GGA-PBEsol run on cubic perovskite SrRuO3, at 5 GPa finished: magnetization M = 0.26 μ_B/atom [expt.: SrRuO3 (Pnma) at ambient pressure: saturation moment per atom = 0.32 μB]
GGA-PBE run on FeIr2Ni in P-6m2 finished: magnetization M = 0.39 μ_B/atom
GGA-PBEsol run on ScTiGa2O6 in R3, constrained to the ScAlGa2O6 lattice finished: magnetization M = 0.10 μ_B/atom
rVV10 run on CrPtS4 in P2/m, biaxially strained by +3% in the (100) plane finished: magnetization M = 0.42 μ_B/atom
GGA-PBE run on FePtAs in P-62m, biaxially strained by -3.6% in the (0001) plane finished: magnetization M = 0.87 μ_B/atom
GGA-PBEsol run on Fe2Pt3Pd3 in P4mm, biaxially strained by -2.25% in the (001) plane finished: magnetization M = 1.06 μ_B/atom
DFT-LDA run on NiAs-type FeSe, biaxially strained by +0.75% in the (0001) plane finished: magnetization M = 1.12 μ_B/atom
GGA-PBEsol run on GdOs2Si2 in I4/mmm finished: magnetization M = 1.41 μ_B/atom
r²SCAN run on perovskite KNiF3, biaxially strained by +1.5% in the (001) plane (remark: not the ground state) finished: magnetization M = 0.40 μ_B/atom
PBE+U run on Na2CoGeO4 in Pmn21, +2% biaxial strain in the (100) plane finished: magnetization M = 0.38 μ_B/atom
GGA-PBEsol run on MnFeNi2 in Pmmm, constrained to the MnFePt2 lattice finished: magnetization M = 0.00 μ_B/atom
r²SCAN run on Fe4CoPt3 in I4/mmm, biaxially strained by -1.2% in the (001) plane finished: magnetization M = 1.87 μ_B/atom
r²SCAN run on TaV3O8 in Amm2, -0.5% uniaxial deformation along [010] finished: magnetization M = 0.33 μ_B/atom
r²SCAN run on Fe2PtPd2Ni3 in Pmm2 finished: magnetization M = 1.26 μ_B/atom
rSCAN run on cubic LaCoO3 in Pm-3m (remark: doubtful) finished: magnetization M = 0.32 μ_B/atom [expt.: LaCoO3 (phase not stated): saturation moment per atom = 0.14 μB (film, 10 K, epitaxially strained on LSAT(111))]
GGA-PBE run on Fe7Ni in C2/m, +2% biaxial strain in the (001) plane finished: magnetization M = 2.12 μ_B/atom